First-principles data

PET-MAD-S 1.6 (machine-learned potential) run on Cl1 H1 Pb1 in P63/mmc, (11-20)-oriented surface, 5.9 Å thick film finished: surface energy = 0.25 J/m²